{"compound": "Zn substituting for Al at the coincidence interface of Al-terminated θ-CuAl2(001) with two sheets of graphene", "system": "most stable site, one solute atom per 1.08 nm², matched at 3:20 surface cells, rotated by 15°, graphene strained by 3.5% and -0.4%", "method": "r2SCAN+rVV10", "remark": "an idealized interface, with no sites tried inside the graphene", "smallest Zn-Cu spacing around the Zn solute [angstrom]": 2.48, "smallest Zn-Al spacing around the Zn solute [angstrom]": 2.54, "V_Vor(Zn solute) [Å3]": 20.1}